Simulation summary

B3LYP-D4/C-PCM run on first transition state in the aqueous cleavage of the P-O bond of PH(O)(OCH2CH3)-OCH2CH3 by acid hydrolysis with H3O⁺, 3 further explicit waters, etchant at 1 mol/L, associative path; at this point: P-O forms and 2 H transfers finished: P–O(leaving group) distance = 1.586 angstrom, magnitude of the unstable-mode frequency = 103 1/cm, bond-forming P–O distance = 2.093 angstrom, entering group–reaction centre–leaving group angle = 81 °